DFT results

monoclinic Ca<sub>2</sub>Pd<sub>2</sub>Zn (space group C2/m) / r²SCAN / unit-cell parameter a: 7.118 Å / unit-cell edge length b: 8.762 Å / unit cell dimension c: 4.226 Å / crystallographic density D<sub>x</sub>: 5.607 g/cm³ / average nearest-neighbor distance ⟨d<sub>NN</sub>⟩: 2.752 Å / mean separation ⟨d⟩ between zinc and its 4 closest neighbors: 2.572 Å